Calculated properties

formula; case; functional; remark; Co 2p3/2 BE (vs. EF, one-point calibration to experiment) [eV]
bare Co(0001); "surface Co atom (bonded to 9 Co, and to Cl of the adsorbate; level with the adsorbate-free surface's top heavy atom; one of 3 alike) beside the adsorbed product of the step WCl5 → WCl4* + Cl*, coverage 1.19 per nm²"; RPBE ΔSCF on r2SCAN+rVV10 geometries; "its lab check passed, but had no case like this; the program warned about the relaxation's electronic state; its calibration, in a metal, may not carry over; the product may have lower forms; about the mean of a spin-split line"; 778.06